Computed values

HSE06@PBE predicts that a 2D sheet of monoclinic HfZrSe4 [#12] (1 layer thick) has an E_vac − E_CBM of 4.68 eV.